Calculated properties

[PBEsol] BiSbNb₂O₈ (space group I4̄) (remark: doubtful: the cell and its end members may not have kept one structure): mixing energy relative to BiNbO₄ and SbNbO₄ in the I41/a structure = 2.190 meV per atom